{"compound": "cadmium telluride (CdTe)", "system": "In-for-Cd substitution", "method": "HSE06", "remark": "shallow levels aren't counted", "only thermodynamically stable charge state [e]": 1}
{"compound": "ordered Hf0.5Zr0.5O2", "space_group": "Pc", "system": "complex formed by an Y-for-Hf substitution and a La-for-Zr substitution, ordered alloy structure", "method": "PBE0", "remark": "the host may rearrange around La_Zr–Y_Hf(+2); the host may rearrange around La_Zr(+1); the host may rearrange around Y_Hf(+1)", "pair binding energy (energy released on pairing) for La_Zr^• + Y_Hf^• → (La_Zr-Y_Hf)^•• [eV]": 0.85}
{"compound": "BiRhO3", "space_group": "Pnma", "system": "(100) surface, ending in 2 O over Bi, from the bulk band edges", "method": "r2SCAN", "E_vac − E_VBM [eV]": 5.10}
{"compound": "BiInS3", "space_group": "P2_1/m", "system": "(100) facet, S termination above InS", "method": "r²SCAN+rVV10", "direction-averaged surface stress (tensile positive) [N/m]": 0.3}
{"compound": "Mn2CoAl3", "space_group": "P4/mmm", "system": "(103) facet, MnAl termination above CoAl", "method": "r2SCAN", "γ_surf [J/m2]": 1.82}
{"compound": "InGaZnO4", "space_group": "P2/m", "system": "Li on Zn's site next to a vacancy of In, an ordered alloy", "method": "r2SCAN", "remark": "Li_Zn–v_In(0) can rearrange into a lower defect; the host may rearrange around Li_Zn–v_In(0); the host may rearrange around Li_Zn–v_In(-1); Li_Zn–v_In can rearrange into a lower defect", "acceptor level (0/−) above E_v [eV]": 0.23}
{"compound": "petedunnite (CaZnSi2O6)", "space_group": "C2/c", "system": "(110) facet, O termination above Zn", "method": "r2SCAN", "occupied surface-state level above the bulk VBM [eV]": 0.16, "energy separation of unfilled surface states below the conduction-band bottom [eV]": 0.35, "direction-averaged surface stress (tensile positive) [N/m]": 1.8}
{"compound": "corundum-type vanadium sesquioxide", "space_group": "R-3c", "method": "r2SCAN", "net magnetic moment μ [Bohr magnetons per atom]": 0.00}
{"compound": "AlB2-type manganese diboride", "system": "(10-10) facet, half a plane of Mn termination above B", "method": "r2SCAN", "vertical relaxation of surface manganese (negative towards the centre of the slab) [angstrom]": -0.24}
{"compound": "wurtzite AlN", "space_group": "P63mc", "system": "Ge on Al's site next to Sc on Al's site", "method": "PBE0", "pair binding energy (energy released on pairing) for Ge_Al^• + Sc_Al^× → (Ge_Al-Sc_Al)^• [eV]": 0.01, "pair binding energy (energy released on pairing) for Ge_Al′ + Sc_Al^× → (Ge_Al-Sc_Al)′ [eV]": 0.33}
{"compound": "Ca4SiN4", "space_group": "P21/c", "system": "Li on Ca's site, site 4e at 0.35 0.65 0.23", "method": "HSE06", "acceptor level (0/−) above E_v [eV]": 0.61, "acceptor level (0/−) below E_c [eV]": 1.85}
{"compound": "Sr2NiScPO3", "space_group": "P4/nmm", "method": "r2SCAN", "formation energy [eV atom⁻¹]": -2.62}